First-principles data

| Compound | Symmetry | System | Method | Result |
|---|---|---|---|---|
| phase III potassium nitrate | - | gap: G0W0 | the Bethe-Salpeter equation (on r²SCAN's bands, from G0W0's gap) | theoretical photon energy of the first bright exciton (counted from G0W0's gap) 6.68 eV |
| Al4GaW | P6322 | - | DFT (r2SCAN) | resistivity at 300 K of a square wire 8 nm wide in r2SCAN 34.4 μΩ cm |
| Os2ZrMg | Fm-3m | - | r²SCAN+rVV10 | mean absorption of a small sphere in water from 700 to 1350 nm 4.6 μm² per μm³; mean absorption of a small sphere in water from 400 to 700 nm 15.6 μm² per μm³ |
| SiICl | P21/m | - | r²SCAN+rVV10 | net magnetic moment 0.0 μB/atom |